Calculated properties

r²SCAN gives the (21-30) surface of Hf3TaWSi3N (space group P-31m) a surface formation energy of 2.35 J m-2.

r2SCAN+U+rVV10 predicts that monoclinic B2MoO6 (space group P21) has a formation energy per atom of -2.20 eV/atom.

r²SCAN predicts that Zr4C3 (space group I4132) has a ρ_calc of 6.33 g cm⁻³, an energy above the convex hull of competing phases of 1 meV/atom, an E_coh of 7.45 eV/atom and a DOS at EF of 0.30 per eV per atom.

r2SCANh gives triclinic As6NP17Sn12Zn12 (space group P1) a total magnetic moment per atom of 0.00 μ_B/atom.

r2SCAN+rVV10 predicts that tetragonal La2O5Re (space group I4/m) has a theoretical VBM–CBM gap of 1.28 eV.

HSE06 predicts that rhombohedral AuIIn31P31 (space group R3m) has a theoretical VBM–CBM gap of 1.01 eV.

r²SCAN gives Ta2Si3As (space group P4/nmm) an average volume per atom of 15.7 Å³/atom.

r²SCAN predicts that trigonal AgAs4Ca2Mg3 (space group P-3m1) has a ρ_calc of 4.04 g cm⁻³, an energy above the convex hull of competing phases of 62 meV/atom, an E_coh of 3.29 eV/atom and a DOS at EF of 0.36 per eV per atom.

r²SCAN gives a (100)-oriented cubic As8Sc7Ti surface (space group Fm-3m) an Ead of H using r²SCAN of 0.53 eV.

r²SCAN gives tetragonal AlCo4Fe2PdPt8 (space group P4/mmm) an average volume per atom of 13.8 Å³/atom.

r²SCAN predicts that orthorhombic CuLi3O8Si2Sr2 (space group P21212) has an incompressibility of 96 GPa.

r²SCAN predicts that a (010)-oriented cation-ordered wurtzite N4WZn3 surface has a r2SCAN-calculated energy of nondissociative adsorption of H2 of -0.11 eV.

r²SCAN predicts that the (100) surface of LaInN2 (space group Pnma) has a surface formation energy of 1.34 J m-2.

r²SCAN gives orthorhombic B6CuGe (space group Cmce) an average volume per atom of 9.2 Å³/atom.

HSE06 gives cubic MgSeO4·3H2O (space group P213) a theoretical VBM–CBM gap of 6.14 eV.

r²SCAN predicts that cubic InLaPt4 (space group F-43m) has a shear elastic modulus of 50 GPa and a Young's modulus of elasticity of 136 GPa.

r²SCAN predicts that tetragonal Fe3Ga2 (space group I4/mmm) has a formation energy per atom of -0.05 eV/atom.

HSE06 gives dolomite-type B2MgO6Sn a theoretical VBM–CBM gap of 5.91 eV.

HSEsol gives orthorhombic O4PbPd3 (space group Imma) a theoretical VBM–CBM gap of 1.01 eV.

r²SCAN gives tetragonal As4Ga2SiZn (space group I-42m) a minimum directional electron effective mass of 0.15 m_e, a maximum directional electron effective mass of 0.16 m_e, a vertical energy gap from the conduction band edge to the next band up of 0.34 eV, a smallest splitting between the lowest and next conduction bands near the conduction band minimum of 0.27 eV, a splitting between the spin-up and spin-down conduction band minima of 0.00 eV and a smallest principal effective mass of holes of 0.35 m_e.

r²SCAN predicts that Li4Cu2AsP (space group Pmn21) has a ρ_calc of 3.15 g cm⁻³, an energy above the convex hull of competing phases of 94 meV/atom and an E_coh of 3.07 eV/atom.

r²SCAN gives cubic AlN4Ti3 (space group Pm-3m) a theoretical VBM–CBM gap of 0.00 eV.

Experimentally, VSbO4 (P42/mnm) has a density of 5980 kg/m³. r2SCAN+rVV10 gives monoclinic vanadium antimonate (space group C2/c) a ρ_calc of 5.12 g cm⁻³, an energy above the convex hull of competing phases of 87 meV/atom and an E_coh of 5.24 eV/atom.

r²SCAN gives TaMnGa4Al2 (space group P4/mmm) a total magnetic moment per atom of 0.00 μ_B/atom.

r2SCAN+rVV10 gives a (100)-oriented orthorhombic AsGaHgSe3Zn2 surface (space group Pmm2) a surface formation energy of 0.61 J m-2.

r²SCAN predicts that a (11-24)-oriented hexagonal CuGa3La2 surface (space group P-6m2) has a surface formation energy of 1.10 J m-2.

HSE06 predicts that monoclinic BaRh2Se4 (space group P21/m) has a theoretical minimum direct band gap of 1.95 eV and a theoretical band gap in the presence of spin-orbit coupling of 1.68 eV.

r²SCAN gives orthorhombic B2Fe6Ge (space group Immm) a ρ_calc of 7.63 g cm⁻³, an energy above the convex hull of competing phases of 90 meV/atom, an E_coh of 5.01 eV/atom and a DOS at EF of 0.56 per eV per atom.

r2SCAN+rVV10 predicts that rhombohedral B4Bi3Br5 (space group R3) has a ρ_calc of 5.46 g cm⁻³, an energy above the convex hull of competing phases of 44 meV/atom and an E_coh of 3.76 eV/atom.

r²SCAN predicts that monoclinic B2HfO5 (space group P21/c) has an ε∞ of 3.78, a lowest zone-centre optical mode frequency of 114 1/cm and a maximum zone-center phonon frequency with LO-TO splitting of 1314 1/cm.

r²SCAN predicts that cubic Ir7Si17 (space group Fm-3m) has a shear elastic modulus of 34 GPa and a Young's modulus of elasticity of 97 GPa.

HSE06 predicts that monoclinic BaLi2MgTe3 (space group C2/m) has a theoretical VBM–CBM gap of 3.00 eV.